With r2SCAN meta-GGA, we obtain for the potassium copper plutonium sulfide KCuPuS3 in Cmcm, no. 63 an elastic constant (C11) of 99.3 GPa, an elastic constant (C12) of 17.7 GPa, an elastic constant (C13) of 13.8 GPa, an elastic constant (C22) of 39.0 GPa, an elastic constant (C23) of 14.9 GPa and an elastic constant (C33) of 114 GPa.
With r2SCAN meta-GGA, we obtain for Zr2RhCu in P21/m a wavelength (dip in reflectance) of 470 nm and a reflectance (dip in reflectance) of 47 %.